DFT results

## tetragonal MoNi (#123)
GGA-PBE results
elastic stiffness c13: 195.8 GPa
elastic stiffness c33: 289.9 GPa
elastic stiffness c44: 139.3 GPa
Poisson's ratio (Hill): 0.335
polycrystalline longitudinal sound velocity: 6.014 km s⁻¹
isotropic aggregate V_S: 2.997 km s⁻¹

## rhombohedral Cs₂HgS₂O₆ (#166)
BLYP results
elastic stiffness c13: 23.93 GPa
elastic stiffness c33: 42.43 GPa
elastic stiffness c44: 11.32 GPa
Poisson's ratio (Hill): 0.368
polycrystalline longitudinal sound velocity: 3.327 km s⁻¹
isotropic aggregate V_S: 1.519 km s⁻¹